* K₂PtSb₂ in Cmcm: DFT (r2SCAN) CBM effective mass 0.17 m_0
* polar orthorhombic ZrO₂: PET-OMat-S (machine-learned potential) ΔE relative to P21/c 24.18 meV atom⁻¹
* BeZnSeTe in Pmm2, uniaxial [001] strain of +1.2%: DFT (r2SCAN) maximum first-shell bond length around tellurium 2.600 angstrom, average strain perpendicular to the loading direction -0.389 %
* SrZrSO6 in P312, +1.2% shear strain between [11-20] and [0001]: DFT (r2SCAN) theoretical Eg (direct) 2.897 eV
* MoPt₂ in I4/mmm, fixed TaPt₂ cell: DFT (r2SCAN) mean nearest-neighbour distance 2.774 angstrom, average of the 10 shortest interatomic distances from the Mo site 2.785 angstrom
* BeZnSe₂ in R3̄m: DFT (r2SCAN) DOS near EF (about ±0.2 eV) 0.139 states/eV per atom
* Mg₂CuAu₄ in I4/mmm: DFT (PBEsol) enthalpy of formation -0.33 eV per atom
* ScGa in Cmcm: DFT (PBEsol) electrical resistivity at 300 K 31.1 uOhm cm
* ZrTiZn10 in C2/m: hybrid DFT (HSE06) mean atomic volume 15.6 Å³ per atom
* Zn4Sn2TeSe5 in C2/m: DFT (PBEsol) DOS near EF (about ±0.4 eV) 0.161 states/eV per atom, VRH shear modulus G 30.38 GPa, VRH Young's modulus 79.09 GPa, polycrystalline Poisson's ratio ν (Hill average) 0.302, aggregate compressional wave velocity VP 4.034 km s⁻¹, vt (polycrystal) 2.149 km s⁻¹
* GaAl2B2As5 in R3m: DFT (PBEsol) mean atomic volume 19.0 Å³ per atom
* FeCuN in P4/nmm: DFT (PBEsol) C13 137.1 GPa, C33 258.1 GPa, C44 32.98 GPa, largest atomic spin magnetic moment 1.757 Bohr magnetons, polycrystalline Poisson's ratio ν (Hill average) 0.366, aggregate compressional wave velocity VP 6.134 km s⁻¹